Calculated properties

bulk diffusion of Ru in Mo by DFT-r2SCAN (remark: this method missed its lab check) -> migration barrier of the pair of substitutional Ru and a vacancy on Mo sites 1.24 eV